With r2SCAN meta-GGA, we obtain for HfTi2Al (P4/mmm) a total magnetic moment per atom of 0.00 Bohr magnetons per atom. Calculations on Zn₄Cu₄Ni (I4/mmm) with r2SCAN meta-GGA yield a formation energy of -0.09 eV atom⁻¹. With r2SCAN meta-GGA, we obtain for Sc₂Ag₂Sr₃O₅S₂ (I4/mmm) a sulfur 3p occupation number per atom of 5.1 and a centroid of the occupied S 3p PDOS (E_VBM = 0) of -2.34 eV. Calculations on PdIrLaSb₂ (P4/nmm) with r2SCAN meta-GGA yield a DOS(EF) of 0.37 per eV per atom.